{"formula": "Ga6PNAs3Sb", "sg": "No. 8", "xc": "RPBE", "remark": "doubtful: it includes the strain energy of another functional's geometry", "alloy formation enthalpy from the Cm parent compounds Ga6P2As3Sb and Ga6N2As3Sb [meV atom⁻¹]": -5.799}